First-principles data

formula, space group, system, theory, remark, result, experiment
Te₂As₂S, -, atomically thin sheet, LDA, -, theoretical energy band gap 0.83 eV, -
δ-AuSn, P63/mmc, -, PBEsol, -, E_form -0.21 eV/atom, "formation enthalpy = -31 kJ/mol, or -0.16 eV/atom (nickel arsenide structure)"
Pt₂Co₃Cu₃, R3̄m, "m/n superlattice, m = 2, n = 2", PBEsol, -, cell volume per atom 12.1 Å^3/atom, -
Hf₂Al, Cmcm, -, PBEsol, -, electronic DOS in a window of about ±0.4 eV centered on the Fermi energy 0.799 states/eV per atom, -
MoWFe₆, Amm2, "m/n superlattice, m = 1, n = 1", TM, -, theoretical energy band gap 0.00 eV, -
Ca₂CdZnSe₂S₂, Pmm2, "m/n superlattice, m = 1, n = 1", LDA, -, theoretical energy band gap 1.40 eV, -
Nb₂CrIr, P4/mmm, -, BLYP, -, electronic DOS in a window of about ±0.4 eV centered on the Fermi energy 0.764 states/eV per atom, -
TaCuNiPd, Pmm2, "m/n superlattice, m = 2, n = 2", PET-OMat-S (machine-learned potential), -, E_form -0.23 eV/atom, -
MgNb₂C, R3̄m, -, optB86b-vdW, -, electronic DOS in a window of about ±0.4 eV centered on the Fermi energy 0.593 states/eV per atom, -
LiNaNb₂Se₆, Amm2, -, r2SCAN, -, E_form -0.85 eV/atom, -
CsRbCaMgSb₂, Pmm2, "m/n superlattice, m = 1, n = 1", LDA, doubtful, orientationally averaged effective hole mass (harmonic average) 0.811 m_0, -
La₂PdPtGe₄, Amm2, "m/n superlattice, m = 1, n = 1", r2SCAN, -, average distance d_avg from Pd to the 5 nearest atoms 2.519 Å, -
GdYIn₂Al₄, P4/mmm, "m/n superlattice, m = 1, n = 1", PBEsol, -, theoretical energy band gap 0.00 eV, -
YCu₃AsP, P3̄m1, "m/n superlattice, m = 2, n = 2", SCAN+rVV10, -, electronic DOS in a window of about ±0.4 eV centered on the Fermi energy 0.096 states/eV per atom, -
VRu₂Zn, Fm3̄m, -, TM, doubtful: it includes the strain energy of another functional's geometry, E_form -0.25 eV/atom, -
Ba₃PtPd₄Au₄, P2, "m/n superlattice, m = 2, n = 2", r2SCAN, -, theoretical energy band gap 0.00 eV, -